Q: What does HSE06@PBE give for tetragonal MgHgI4 [P-4m2] (+1.5% biaxial strain in the (001) plane, other dimensions held)?
A: The calculated E_g is 2.7 eV.